Simulation summary

compound  space group  method  result
Ti₆InPb  Pm-3  PET-OMAD-S (machine-learned potential)  polycrystalline shear modulus in the Voigt-Reuss-Hill approximation 30.76 GPa; Young's modulus (Voigt–Reuss–Hill average) 84.23 GPa; C11 182.2 GPa; C12 69.91 GPa; C44 20.06 GPa; Voigt-Reuss-Hill Poisson ratio ν_VRH 0.369
K₂AuP  Cmcm  DFT (LDA)  polycrystalline shear modulus in the Voigt-Reuss-Hill approximation 13.63 GPa; Young's modulus (Voigt–Reuss–Hill average) 35.57 GPa; Voigt-Reuss-Hill Poisson ratio ν_VRH 0.305; longitudinal wave speed c_L in a polycrystal 3.135 km/s; transverse wave speed c_T in a polycrystalline solid 1.662 km/s
Si2STe2Se  Cm  PET-OMAD-S+D3(BJ) (machine-learned potential)  polycrystalline shear modulus in the Voigt-Reuss-Hill approximation 9.13 GPa; Young's modulus (Voigt–Reuss–Hill average) 23.46 GPa; maximum zone-centre phonon frequency ω_max of the modelled cell 515.3 1/cm; ΔH_mix relative to Si₂SSe₃ (Cm) and Si₂STe₃ (Cm) 8.313 meV per atom; Voigt-Reuss-Hill Poisson ratio ν_VRH 0.286
Al2Ga2TeSSe4  Pm  rVV10  polycrystalline shear modulus in the Voigt-Reuss-Hill approximation 17.89 GPa; Young's modulus (Voigt–Reuss–Hill average) 46.41 GPa; maximum zone-centre phonon frequency ω_max of the modelled cell 359.4 1/cm; ΔH_mix relative to AlGaSSe₂ (R3m) and AlGaTeSe₂ (R3m) 13.47 meV per atom; Voigt-Reuss-Hill Poisson ratio ν_VRH 0.297
HfTa₂Nb₃C₆  P4mm  PET-MAD-S 1.6 (machine-learned potential)  polycrystalline shear modulus in the Voigt-Reuss-Hill approximation 154.3 GPa; Young's modulus (Voigt–Reuss–Hill average) 383.6 GPa; C11 452.6 GPa; C12 220.6 GPa; C13 78.56 GPa; C33 581.8 GPa
TiPtZn  P-3m1  MACE-MPA-0 (machine-learned potential)  polycrystalline shear modulus in the Voigt-Reuss-Hill approximation 40.93 GPa; Young's modulus (Voigt–Reuss–Hill average) 113.5 GPa; C11 269.1 GPa; C12 158.7 GPa; C13 100.3 GPa; C33 246.4 GPa
ZrIrP  F-43m  DFT-PBEsol  polycrystalline shear modulus in the Voigt-Reuss-Hill approximation 62.02 GPa; Young's modulus (Voigt–Reuss–Hill average) 167.3 GPa; C11 254.4 GPa; C12 150.1 GPa; C44 69.62 GPa
Li₃WO₃F₃  R3  PET-OMat-S+D3(BJ) (machine-learned potential)  polycrystalline shear modulus in the Voigt-Reuss-Hill approximation 32.59 GPa; Young's modulus (Voigt–Reuss–Hill average) 83.92 GPa; C11 122.6 GPa; C12 36.92 GPa; C13 38.56 GPa; C33 119.4 GPa